Relaxed structures from a DFT study of these cases:
- atomic S on the Al/Rh-terminated RhAl(110) surface; 1.3 S atoms/nm²
- subsurface interstitial S under the Al/Rh-terminated RhAl(110) surface; 1.3 S atoms/nm²
- inward diffusion of S at the Al/Rh-terminated RhAl(110) surface; 1.3 S atoms/nm²
- outward diffusion of S at the Al/Rh-terminated RhAl(110) surface; 1.3 S atoms/nm²
- the transition state for diffusion of S into the Al/Rh-terminated RhAl(110) surface; 1.3 S atoms/nm²

They can include metastable forms, forms that only their symmetry keeps from distorting, and reference structures, such as a clean host or a free molecule. Many lattices were held, and may come from another functional. Learned potentials proposed many of the starting structures, and made any amorphous part.

A slab (36 Al, 36 Rh and 1 S atoms), relaxed in rev-vdW-DF2 with the first 24 atoms held:
73
Lattice="8.9631 0 0 -2.9877 8.4505 0 0 0 24.1" pbc="T T F"
Rh 4.482 0 5.5
Al 1.992 0.704 5.5
Rh -0.498 1.408 5.5
Al 5.975 2.113 5.5
Rh 3.486 2.817 5.5
Al 0.996 3.521 5.5
Rh -1.494 4.225 5.5
Al 4.979 4.929 5.5
Rh 2.49 5.634 5.5
Al 0 6.338 5.5
Rh -2.49 7.042 5.5
Al 3.984 7.746 5.5
Al 0 0 7.613
Rh 6.473 0.704 7.613
Al 3.984 1.408 7.613
Rh 1.494 2.113 7.613
Al -0.996 2.817 7.613
Rh 5.477 3.521 7.613
Al 2.988 4.225 7.613
Rh 0.498 4.929 7.613
Al -1.992 5.634 7.613
Rh 4.482 6.338 7.613
Al 1.992 7.042 7.613
Rh -0.498 7.746 7.613
Al 1.989 0.703 9.713
Rh -0.498 1.408 9.721
Al 5.978 2.113 9.713
Rh 3.49 2.818 9.721
Al 0.995 3.521 9.711
Rh 7.468 4.225 9.721
Al 4.982 4.931 9.712
Rh 2.49 5.634 9.719
Al -0.003 6.336 9.712
Rh -2.489 7.042 9.721
Al 3.985 7.746 9.711
Rh 1.489 8.449 9.721
Rh 6.474 0.703 11.816
Al 3.984 1.408 11.827
Rh 1.493 2.113 11.816
Al -0.992 2.82 11.844
Rh 5.491 3.527 11.831
Al 2.988 4.228 11.832
Rh 0.494 4.929 11.816
Rh 4.486 6.339 11.816
Al 1.992 7.039 11.832
Rh -0.511 7.74 11.831
Al 5.972 8.447 11.844
Al -1.992 5.634 11.85
Rh 4.479 0.004 13.886
Rh -0.498 1.408 13.899
Rh 3.488 2.813 13.886
Rh -1.466 4.236 13.932
Rh 2.49 5.634 13.89
Rh 6.446 7.031 13.932
Al 1.986 0.702 13.956
Al 5.981 2.115 13.956
Al 1.001 3.524 13.973
Al 4.976 4.928 13.977
Al 0.003 6.339 13.977
Al 3.978 7.743 13.973
Rh 6.485 0.729 15.95
Rh 1.482 2.088 15.95
Rh 5.503 3.509 15.951
Rh 0.498 4.929 15.997
Rh 4.481 6.338 15.997
Rh -0.524 7.758 15.951
Al 3.984 1.408 16.133
Al 3.031 4.107 16.076
Al 1.949 7.16 16.076
Al -0.981 2.823 16.172
Al -1.992 5.634 16.167
Al 5.961 8.444 16.172
S 2.488 5.633 17.698

A slab (36 Al, 36 Rh and 1 S atoms), relaxed in rev-vdW-DF2 with the first 24 atoms held:
73
Lattice="8.9631 0 0 -2.9877 8.4505 0 0 0 24.1" pbc="T T F"
Rh 4.482 0 5.5
Al 1.992 0.704 5.5
Rh -0.498 1.408 5.5
Al 5.975 2.113 5.5
Rh 3.486 2.817 5.5
Al 0.996 3.521 5.5
Rh -1.494 4.225 5.5
Al 4.979 4.929 5.5
Rh 2.49 5.634 5.5
Al 0 6.338 5.5
Rh -2.49 7.042 5.5
Al 3.984 7.746 5.5
Al 0 0 7.613
Rh 6.473 0.704 7.613
Al 3.984 1.408 7.613
Rh 1.494 2.113 7.613
Al -0.996 2.817 7.613
Rh 5.477 3.521 7.613
Al 2.988 4.225 7.613
Rh 0.498 4.929 7.613
Al -1.992 5.634 7.613
Rh 4.482 6.338 7.613
Al 1.992 7.042 7.613
Rh -0.498 7.746 7.613
Rh 4.481 0.001 9.721
Al 1.993 0.705 9.712
Rh 8.463 1.409 9.717
Al 5.975 2.113 9.712
Rh 3.488 2.817 9.723
Al 0.998 3.522 9.712
Rh -1.493 4.225 9.719
Al 4.979 4.93 9.714
Rh 2.489 5.634 9.721
Al 0.001 6.339 9.711
Rh -2.489 7.042 9.715
Al 3.982 7.746 9.713
Rh 6.468 0.706 11.815
Al 3.986 1.41 11.85
Rh 1.497 2.113 11.816
Al -0.992 2.819 11.838
Rh 5.482 3.52 11.82
Rh 0.503 4.932 11.817
Al -1.992 5.637 11.836
Rh 4.483 6.338 11.815
Rh -0.498 7.748 11.817
Al 5.974 8.449 11.834
Al 2.995 4.221 11.852
Al 1.994 7.05 11.85
Rh 4.492 0.019 13.928
Rh 8.457 1.396 13.88
Rh 3.511 2.811 13.926
Rh -1.493 4.238 13.893
Rh 2.504 5.64 13.901
Rh 6.463 7.038 13.897
Al 1.988 0.704 13.959
Al 5.987 2.118 13.981
Al 1.005 3.524 13.954
Al 4.984 4.932 13.977
Al 0.007 6.342 13.954
Al 3.986 7.749 13.976
Rh 1.49 2.127 15.938
Rh -0.512 7.719 15.943
Rh 6.566 0.786 16.021
Rh 5.6 3.517 16.022
Rh 0.532 4.952 15.956
Rh 4.48 6.338 15.975
Al 0.017 0.012 16.147
Al -0.905 2.864 16.137
Al 3.013 4.208 16.134
Al 2.005 7.079 16.134
Al 3.849 1.355 16.245
Al -1.97 5.629 16.164
S 5.377 1.9 17.807

A slab (36 Al, 36 Rh and 1 S atoms), relaxed in rev-vdW-DF2 with the first 24 atoms held:
73
Lattice="8.9631 0 0 -2.9877 8.4505 0 0 0 24.1" pbc="T T F"
Rh 4.482 0 5.5
Al 1.992 0.704 5.5
Rh -0.498 1.408 5.5
Al 5.975 2.113 5.5
Rh 3.486 2.817 5.5
Al 0.996 3.521 5.5
Rh -1.494 4.225 5.5
Al 4.979 4.929 5.5
Rh 2.49 5.634 5.5
Al 0 6.338 5.5
Rh -2.49 7.042 5.5
Al 3.984 7.746 5.5
Al 0 0 7.613
Rh 6.473 0.704 7.613
Al 3.984 1.408 7.613
Rh 1.494 2.113 7.613
Al -0.996 2.817 7.613
Rh 5.477 3.521 7.613
Al 2.988 4.225 7.613
Rh 0.498 4.929 7.613
Al -1.992 5.634 7.613
Rh 4.482 6.338 7.613
Al 1.992 7.042 7.613
Rh -0.498 7.746 7.613
Rh 4.475 0 9.725
Al 1.987 0.708 9.721
Rh 8.459 1.406 9.727
Al 5.981 2.093 9.71
Rh 3.483 2.814 9.731
Al 0.997 3.519 9.72
Rh 7.468 4.212 9.712
Al 4.979 4.928 9.7
Rh 2.49 5.632 9.731
Al 0.017 6.341 9.703
Rh -2.494 7.055 9.72
Al 3.975 7.764 9.712
Al -1.846 5.684 11.693
Al 3.98 1.377 11.847
Rh 1.467 2.101 11.833
Rh 5.464 3.448 11.821
Rh 0.482 4.912 11.836
Rh 4.42 6.378 11.821
Al 1.961 7.066 11.85
Al 8.949 0.022 11.875
Rh 6.467 0.701 11.871
Al -0.986 2.794 11.873
Al 2.954 4.207 11.882
Rh -0.511 7.756 11.858
S 5.606 5.146 13.346
Rh 3.426 2.699 13.883
Rh 2.354 5.68 13.887
Rh 8.448 1.408 13.982
Rh -1.446 4.141 14.033
Rh 6.432 7.134 14.036
Rh 1.467 8.442 13.96
Al 1.965 0.709 14.053
Al 1.025 3.508 14.078
Al -0.042 6.349 14.052
Al 3.927 7.718 14.148
Al 5.923 2.101 14.151
Al 4.241 4.671 14.96
Rh -0.539 7.74 16.049
Rh 6.443 0.689 16.115
Rh 1.488 2.13 16.095
Rh 0.448 4.923 16.082
Al 0.003 0.07 16.325
Al 3.938 1.371 16.29
Al -0.964 2.777 16.315
Al 1.921 7.035 16.281
Rh 5.539 3.376 16.369
Al 6.918 5.616 16.37
Rh 4.43 6.486 16.373
Al 2.704 4.183 17.021

A slab (36 Al, 36 Rh and 1 S atoms), relaxed in rev-vdW-DF2 with the first 24 atoms held:
73
Lattice="8.9631 0 0 -2.9877 8.4505 0 0 0 24.1" pbc="T T F"
Rh 4.482 0 5.5
Al 1.992 0.704 5.5
Rh -0.498 1.408 5.5
Al 5.975 2.113 5.5
Rh 3.486 2.817 5.5
Al 0.996 3.521 5.5
Rh -1.494 4.225 5.5
Al 4.979 4.929 5.5
Rh 2.49 5.634 5.5
Al 0 6.338 5.5
Rh -2.49 7.042 5.5
Al 3.984 7.746 5.5
Al 0 0 7.613
Rh 6.473 0.704 7.613
Al 3.984 1.408 7.613
Rh 1.494 2.113 7.613
Al -0.996 2.817 7.613
Rh 5.477 3.521 7.613
Al 2.988 4.225 7.613
Rh 0.498 4.929 7.613
Al -1.992 5.634 7.613
Rh 4.482 6.338 7.613
Al 1.992 7.042 7.613
Rh -0.498 7.746 7.613
Al 1.983 0.705 9.73
Rh 8.452 1.423 9.726
Al 5.951 2.102 9.743
Rh 3.47 2.807 9.74
Al 0.994 3.531 9.74
Rh 7.467 4.208 9.733
Al 4.988 4.877 9.657
Rh 2.475 5.63 9.731
Al 0.002 6.325 9.739
Rh -2.442 7.056 9.659
Al 3.957 7.794 9.657
Rh 1.467 8.445 9.746
Rh 4.597 6.379 11.527
Al 8.944 0.046 11.825
Al 6.983 5.585 11.841
Rh 6.425 0.679 11.855
Al 3.946 1.392 11.908
Rh 1.471 2.113 11.854
Al 7.923 2.799 11.862
Rh 5.429 3.505 11.856
Al 2.959 4.225 11.912
Rh 0.484 4.915 11.878
Al 1.95 7.023 11.915
Rh -0.547 7.732 11.862
S 4.05 6.184 13.633
Rh 8.404 1.418 13.933
Rh 7.434 4.159 13.945
Rh 6.335 7.012 13.866
Al 1.866 0.647 14.044
Rh 3.358 2.759 14.008
Rh 1.345 8.41 14.005
Al 5.855 2.067 14.12
Al 0.882 3.426 14.09
Al -0.227 6.325 14.08
Rh 2.066 5.516 14.244
Al 5.121 4.474 14.288
Al 3.794 8.187 14.292
Rh 1.347 2.03 16.074
Rh 4.287 6.289 16.063
Rh -0.687 7.698 16.064
Rh 0.23 4.854 16.171
Rh 6.261 0.715 16.3
Al 7.844 2.736 16.318
Rh 5.334 3.381 16.294
Al 6.763 5.61 16.337
Al 5.811 8.385 16.342
Al 3.778 1.327 16.352
Al 2.814 4.132 16.366
Al 1.78 7.018 16.386

A slab (36 Al, 36 Rh and 1 S atoms), relaxed in rev-vdW-DF2 with the first 24 atoms held:
73
Lattice="8.9631 0 0 -2.9877 8.4505 0 0 0 24.1" pbc="T T F"
Rh 4.482 0 5.5
Al 1.992 0.704 5.5
Rh -0.498 1.408 5.5
Al 5.975 2.113 5.5
Rh 3.486 2.817 5.5
Al 0.996 3.521 5.5
Rh -1.494 4.225 5.5
Al 4.979 4.929 5.5
Rh 2.49 5.634 5.5
Al 0 6.338 5.5
Rh -2.49 7.042 5.5
Al 3.984 7.746 5.5
Al 0 0 7.613
Rh 6.473 0.704 7.613
Al 3.984 1.408 7.613
Rh 1.494 2.113 7.613
Al -0.996 2.817 7.613
Rh 5.477 3.521 7.613
Al 2.988 4.225 7.613
Rh 0.498 4.929 7.613
Al -1.992 5.634 7.613
Rh 4.482 6.338 7.613
Al 1.992 7.042 7.613
Rh -0.498 7.746 7.613
Al 1.956 0.678 9.691
Rh -0.451 1.416 9.68
Al 5.974 2.125 9.68
Rh 3.465 2.851 9.694
Al 0.984 3.533 9.734
Rh -1.495 4.228 9.746
Rh 2.487 5.636 9.749
Al 0.001 6.335 9.749
Rh 6.477 7.022 9.743
Al 4.005 7.708 9.691
Rh 1.496 8.429 9.726
Al 4.973 4.933 9.753
Al 3.702 1.391 11.588
Rh 6.676 0.717 11.658
Rh 1.45 2.134 11.874
Al -0.976 2.863 11.894
Rh 5.473 3.528 11.857
Al 2.976 4.239 11.917
Rh 0.512 4.949 11.874
Al 6.948 5.629 11.89
Rh 4.466 6.334 11.9
Al 2 7.074 11.942
Rh -0.496 7.717 11.917
Al -2.939 8.42 11.884
S 5.198 1.429 13.155
Rh -0.472 1.383 13.948
Rh -1.477 4.283 13.949
Rh 3.462 2.83 14.049
Rh 2.483 5.628 14.008
Rh 6.44 7.027 13.993
Al 1.934 0.669 14.109
Al 0.985 3.51 14.093
Al 4.978 4.908 14.138
Al -0.046 6.293 14.111
Al 3.952 7.764 14.133
Rh 1.319 8.292 14.396
Al 6.359 2.34 14.72
Rh 1.499 2.094 16.106
Rh 0.469 4.885 16.11
Rh 4.455 6.341 16.116
Rh -0.61 7.681 16.207
Al 8.932 0.011 16.27
Rh 6.476 0.619 16.319
Al 2.923 4.231 16.32
Al 6.946 5.613 16.302
Rh 5.384 3.616 16.358
Al 3.957 1.409 16.487
Al 1.956 6.94 16.461
Al -0.895 2.791 16.691

A slab (36 Al, 36 Rh and 1 S atoms), relaxed in rev-vdW-DF2 with the first 24 atoms held:
73
Lattice="8.9631 0 0 -2.9877 8.4505 0 0 0 24.1" pbc="T T F"
Rh 4.482 0 5.5
Al 1.992 0.704 5.5
Rh -0.498 1.408 5.5
Al 5.975 2.113 5.5
Rh 3.486 2.817 5.5
Al 0.996 3.521 5.5
Rh -1.494 4.225 5.5
Al 4.979 4.929 5.5
Rh 2.49 5.634 5.5
Al 0 6.338 5.5
Rh -2.49 7.042 5.5
Al 3.984 7.746 5.5
Al 0 0 7.613
Rh 6.473 0.704 7.613
Al 3.984 1.408 7.613
Rh 1.494 2.113 7.613
Al -0.996 2.817 7.613
Rh 5.477 3.521 7.613
Al 2.988 4.225 7.613
Rh 0.498 4.929 7.613
Al -1.992 5.634 7.613
Rh 4.482 6.338 7.613
Al 1.992 7.042 7.613
Rh -0.498 7.746 7.613
Rh 4.503 0.003 9.693
Al 1.99 0.709 9.71
Rh 8.449 1.407 9.721
Al 5.964 2.105 9.729
Rh 3.474 2.817 9.727
Al 0.99 3.517 9.723
Rh 7.465 4.207 9.699
Al 4.969 4.927 9.719
Rh 2.488 5.63 9.735
Al 0.009 6.347 9.71
Rh 6.461 7.05 9.72
Al 3.978 7.74 9.735
Al -1.941 5.621 11.705
Al 3.967 1.398 11.838
Rh 1.461 2.106 11.828
Al 7.932 2.815 11.842
Rh 5.439 3.514 11.841
Rh 0.473 4.925 11.831
Rh -0.483 7.783 11.792
Al 8.949 0.023 11.855
Rh 6.447 0.68 11.85
Al 2.952 4.207 11.868
Rh 4.48 6.322 11.862
Al 1.98 7.04 11.856
S 6.196 6.441 13.793
Rh 8.358 1.479 13.904
Rh 3.364 2.723 13.933
Rh 7.367 4.259 13.89
Rh 2.404 5.607 13.927
Rh 1.443 8.447 13.921
Al 1.864 0.625 14.021
Al 5.891 2.101 14.022
Al 0.908 3.507 14.009
Al -0.03 6.362 13.972
Al 4.719 4.741 14.119
Al 3.884 7.753 14.102
Rh 6.063 7.875 15.602
Rh 1.333 2.041 16.043
Rh 0.37 4.951 15.986
Rh -0.379 7.728 16.044
Rh 6.405 0.719 16.083
Al 7.84 2.923 16.114
Rh 5.373 3.476 16.069
Al 3.915 1.391 16.204
Rh 4.166 6.137 16.158
Al 1.942 7.038 16.215
Al 2.788 4.075 16.256
Al 6.866 5.585 16.413
Al 8.538 0.798 17.451

A slab (36 Al, 36 Rh and 1 S atoms), relaxed in rev-vdW-DF2 with the first 24 atoms held:
73
Lattice="8.9631 0 0 -2.9877 8.4505 0 0 0 24.1" pbc="T T F"
Rh 4.482 0 5.5
Al 1.992 0.704 5.5
Rh -0.498 1.408 5.5
Al 5.975 2.113 5.5
Rh 3.486 2.817 5.5
Al 0.996 3.521 5.5
Rh -1.494 4.225 5.5
Al 4.979 4.929 5.5
Rh 2.49 5.634 5.5
Al 0 6.338 5.5
Rh -2.49 7.042 5.5
Al 3.984 7.746 5.5
Al 0 0 7.613
Rh 6.473 0.704 7.613
Al 3.984 1.408 7.613
Rh 1.494 2.113 7.613
Al -0.996 2.817 7.613
Rh 5.477 3.521 7.613
Al 2.988 4.225 7.613
Rh 0.498 4.929 7.613
Al -1.992 5.634 7.613
Rh 4.482 6.338 7.613
Al 1.992 7.042 7.613
Rh -0.498 7.746 7.613
Rh 4.482 0 9.719
Al 1.991 0.705 9.714
Rh -0.499 1.408 9.72
Al 5.977 2.114 9.712
Rh 3.486 2.817 9.714
Al 0.995 3.52 9.714
Rh -1.495 4.226 9.721
Al 4.98 4.93 9.712
Rh 2.488 5.634 9.717
Al 0 6.338 9.712
Rh -2.488 7.042 9.722
Al 3.986 7.747 9.712
Rh 6.477 0.707 11.818
Al 3.983 1.412 11.836
Rh 1.495 2.113 11.816
Rh 5.478 3.522 11.818
Al 2.987 4.223 11.834
Rh 0.493 4.931 11.815
Al -1.99 5.635 11.849
Rh 4.484 6.339 11.817
Al 1.996 7.044 11.838
Rh -0.494 7.746 11.821
Al -0.994 2.825 11.851
Al -2.98 8.447 11.852
Rh 4.482 0.013 13.893
Rh -0.484 1.415 13.901
Rh 3.476 2.813 13.897
Rh -1.484 4.244 13.928
Rh 2.482 5.622 13.881
Rh -2.464 7.037 13.925
Al 1.997 0.707 13.977
Al 5.983 2.116 13.955
Al 0.998 3.523 13.974
Al 4.976 4.929 13.96
Al 0.012 6.343 13.981
Al 3.993 7.75 13.953
Rh 5.466 3.494 15.942
Rh 4.479 6.353 15.937
Rh 6.509 0.727 15.955
Rh 1.493 2.113 15.975
Rh 0.591 5.011 16.02
Rh -0.375 7.742 16.021
Al -0.983 2.856 16.135
Al 3.006 4.237 16.147
Al 2.083 7.09 16.135
Al -2.96 8.432 16.135
Al 4.006 1.403 16.164
Al 6.836 5.579 16.252
S -0.593 6.128 17.807

A slab (36 Al, 36 Rh and 1 S atoms), relaxed in rev-vdW-DF2 with the first 24 atoms held:
73
Lattice="8.9631 0 0 -2.9877 8.4505 0 0 0 24.1" pbc="T T F"
Rh 4.482 0 5.5
Al 1.992 0.704 5.5
Rh -0.498 1.408 5.5
Al 5.975 2.113 5.5
Rh 3.486 2.817 5.5
Al 0.996 3.521 5.5
Rh -1.494 4.225 5.5
Al 4.979 4.929 5.5
Rh 2.49 5.634 5.5
Al 0 6.338 5.5
Rh -2.49 7.042 5.5
Al 3.984 7.746 5.5
Al 0 0 7.613
Rh 6.473 0.704 7.613
Al 3.984 1.408 7.613
Rh 1.494 2.113 7.613
Al -0.996 2.817 7.613
Rh 5.477 3.521 7.613
Al 2.988 4.225 7.613
Rh 0.498 4.929 7.613
Al -1.992 5.634 7.613
Rh 4.482 6.338 7.613
Al 1.992 7.042 7.613
Rh -0.498 7.746 7.613
Al 1.985 0.713 9.679
Rh -0.485 1.405 9.747
Al 6.03 2.113 9.7
Rh 3.483 2.862 9.689
Rh -1.485 4.215 9.74
Al 4.979 4.941 9.735
Al 0.009 6.299 9.691
Rh 6.427 7.014 9.685
Al 3.981 7.747 9.749
Rh 1.503 8.432 9.718
Al 0.996 3.527 9.758
Rh 2.489 5.639 9.751
Al 4.19 1.574 11.571
Rh -0.651 7.642 11.653
Rh 6.476 0.69 11.906
Rh 1.494 2.109 11.856
Al -0.977 2.83 11.888
Rh 5.505 3.555 11.882
Al 2.982 4.241 11.915
Rh 0.513 4.941 11.902
Al 6.96 5.604 11.872
Rh 4.469 6.332 11.88
Al 1.984 7.064 11.948
Al 5.936 8.439 11.905
S 3.089 0.631 13.178
Rh 8.412 1.455 13.956
Rh 3.465 2.834 14.037
Rh -1.477 4.236 13.985
Rh 2.511 5.626 14.01
Rh 6.493 6.973 13.953
Al 6.008 2.14 14.104
Al 0.998 3.515 14.126
Al 4.98 4.909 14.076
Al 0.031 6.356 14.131
Al 4.118 7.722 14.135
Rh 1.784 8.401 14.414
Al 1.551 0.634 14.679
Rh 5.479 3.496 16.088
Rh 0.52 4.947 16.114
Rh 4.521 6.305 16.119
Rh 6.627 0.715 16.235
Rh 1.474 2.224 16.335
Al -1.002 2.872 16.298
Al 3.019 4.249 16.319
Al 6.98 5.599 16.297
Rh -0.447 7.659 16.296
Al 3.993 1.411 16.471
Al 2.091 6.979 16.497
Al 5.98 8.338 16.698

A slab (36 Al, 36 Rh and 1 S atoms), relaxed in rev-vdW-DF2 with the first 24 atoms held:
73
Lattice="8.9631 0 0 -2.9877 8.4505 0 0 0 24.1" pbc="T T F"
Rh 4.482 0 5.5
Al 1.992 0.704 5.5
Rh -0.498 1.408 5.5
Al 5.975 2.113 5.5
Rh 3.486 2.817 5.5
Al 0.996 3.521 5.5
Rh -1.494 4.225 5.5
Al 4.979 4.929 5.5
Rh 2.49 5.634 5.5
Al 0 6.338 5.5
Rh -2.49 7.042 5.5
Al 3.984 7.746 5.5
Al 0 0 7.613
Rh 6.473 0.704 7.613
Al 3.984 1.408 7.613
Rh 1.494 2.113 7.613
Al -0.996 2.817 7.613
Rh 5.477 3.521 7.613
Al 2.988 4.225 7.613
Rh 0.498 4.929 7.613
Al -1.992 5.634 7.613
Rh 4.482 6.338 7.613
Al 1.992 7.042 7.613
Rh -0.498 7.746 7.613
Al 1.986 0.7 9.719
Rh -0.477 1.412 9.692
Al 5.987 2.108 9.708
Rh 3.47 2.83 9.698
Al 0.979 3.523 9.732
Rh 7.457 4.229 9.727
Al 4.972 4.934 9.722
Rh 2.478 5.626 9.722
Al -0.011 6.336 9.736
Rh 6.471 7.041 9.732
Al 3.988 7.741 9.712
Rh 1.487 8.435 9.72
Al 4.009 1.454 11.702
Rh 6.503 0.685 11.785
Rh 1.46 2.095 11.839
Al 7.949 2.814 11.836
Rh 5.454 3.514 11.83
Al 2.954 4.208 11.843
Rh 4.458 6.324 11.834
Rh 0.461 4.934 11.853
Al 6.951 5.636 11.865
Al 2 7.016 11.86
Rh -0.504 7.751 11.865
Al 5.952 8.435 11.863
S 3.923 0.311 13.805
Rh 8.363 1.406 13.915
Rh 3.417 2.735 13.886
Rh 7.411 4.207 13.928
Rh 2.455 5.521 13.909
Rh 6.366 6.985 13.937
Al 5.945 2.105 13.962
Al 0.923 3.483 14.029
Al 4.905 4.88 14.006
Al 3.866 7.716 14.039
Al 1.701 0.647 14.13
Al -0.081 6.277 14.102
Rh 1.708 7.543 15.616
Rh 6.523 0.845 16.037
Rh 5.378 3.432 15.986
Rh 1.392 2.057 16.065
Al 2.935 4.049 16.12
Rh 0.441 4.895 16.084
Rh 4.322 6.257 16.056
Al 7.936 2.883 16.238
Al 6.796 5.523 16.228
Rh -0.866 7.607 16.176
Al 5.794 8.401 16.212
Al 3.843 1.361 16.421
Al 2.16 6.144 17.458
